First-principles data

## triclinic TaSc2S5 (space group P-1, triclinic)
r²SCAN+rVV10 results
formation energy from the elements: -1.7 eV/atom

## monoclinic SnSc2Au2S4 (space group Cm, monoclinic)
r²SCAN+rVV10 results
formation energy from the elements: -1.3 eV/atom

## trigonal AlLaSi2 (space group P-3m1, trigonal)
DFT-r2SCAN results
formation energy from the elements: -0.6 eV/atom

## monoclinic AlAuSi2 (space group Pm, monoclinic)
DFT-r2SCAN results
formation energy from the elements: -0.2 eV/atom

## monoclinic NiMgGe3As4 (space group P21, monoclinic)
r²SCAN+rVV10 results
formation energy from the elements: 0.0 eV/atom

## orthorhombic CrTmGe (space group Imma, orthorhombic)
DFT-r2SCAN results
formation energy from the elements: -0.6 eV/atom

## HgCdSe2 (space group Pna21)
r²SCAN+rVV10 results
formation energy from the elements: -0.5 eV/atom

## orthorhombic RhCrV4 (space group Pmma, orthorhombic)
DFT-r2SCAN results
formation energy from the elements: -0.2 eV/atom

## RbFeSiO4 (space group C2)
DFT-r2SCAN results
formation energy from the elements: -2.3 eV/atom

## monoclinic RuAu2O5 (space group P21/m, monoclinic)
DFT-r2SCAN results
formation energy from the elements: -0.5 eV/atom

## orthorhombic AuKTe (space group Pmma, orthorhombic)
r²SCAN+rVV10 results
formation energy from the elements: -0.7 eV/atom

## tetragonal FeCuLuSrO5 (space group P4mm, tetragonal)
r²SCAN+U results
formation energy from the elements: -2.5 eV/atom